DFT results

crystal & space group & system & method & result \\
\hline
trigonal SnHg2STe2 & P3m1 & - & DFT-PBEsol & elastic constant C33 44.05 GPa; elastic constant C44 13.83 GPa; Poisson's ratio (Hill average) 0.343; longitudinal speed of sound in a polycrystal 2.661 km/s; transverse speed of sound in a polycrystal 1.301 km/s; elastic Debye temperature 137.6 K \\
Sr3Ca3As4Bi2 & P-62m & - & PET-OMAD-S+D3(BJ) (machine-learned potential) & formation energy -1.0 eV/atom \\
triclinic Ag2AlGaSTe3 & P1 & - & DFT-r2SCAN & electron effective mass 0.14 m_e \\
rhombohedral magnesium lanthanum tantalum oxide (MgLa2TaO6) & R-3 & biaxially strained by -1% in the (11-20) plane & DFT-PBEsol & volume 12 Å³/atom \\